- sphalerite-type cadmium telluride, H at an interstitial site (H_i), charge -1: r2SCAN ⟨q_Bader⟩ over 3 Cd atoms at 5.4 Å from the defect centre 0.59 e
- Al3Sc (scandium trialuminide) (Pm-3m), Cd-on-Sc substitution (CdSc): r2SCAN net Bader charge of cadmium -0.37 e, magnetic moment on the Cd atom 0 μ_B, closest Cd-Al contact 2.89 Å
- single Cd atom on a suspended 1T-PtSe2 monolayer containing a single Pt vacancy, where it lands from above: r²SCAN+rVV10 Q_B(Cd) 0.37 e, Hirshfeld spin moment of Cd 0.00 μ_B, total spin moment M_tot 0.0 μ_B, shortest cadmium–selenium distance 2.89 Å
- AuAl2 (Fm-3m), Cd migration by the vacancy mechanism, on Al's site, paired with a vacancy of Al: r2SCAN Bader atomic charge of cadmium in the transition-state configuration 0.34 e, magnetic moment of Cd at the transition state 0 μ_B, defect relaxation volume in the saddle-point configuration 8.5 Å³, minimum Cd-Au distance at the transition state 2.73 Å, minimum Cd-Al distance at the transition state 3.01 Å
- zinc-blende GaP (F-43m), Cd on Ga's site next to N on P's site, charge -1, atom: Cd with 1 N at 2.31 Å and 3 P at 2.53 Å, part of the defect: r2SCAN ground-state q_Bader(Cd) 0.71 e
- MoSi2 (I4/mmm), Cd on Si's site: r2SCAN net Bader charge of cadmium 0.03 e, magnetic moment on the Cd atom 0 μ_B, defect relaxation volume 8.4 Å³, closest Cd-Si contact 2.62 Å, closest Cd-Mo contact 2.69 Å
- TiB2 (titanium diboride) (P6/mmm), Cd-on-B substitution (CdB): r2SCAN net Bader charge of cadmium -0.74 e, magnetic moment on the Cd atom 0 μ_B, defect relaxation volume 18.3 Å³, closest Cd-B contact 2.02 Å, closest Cd-Ti contact 2.51 Å